Computed values

EAM (force field) run on CoPd3Ni3(110) surface (Imm2, No. 44), 10.6 Å slab finished: surface energy = 1.56 J m⁻²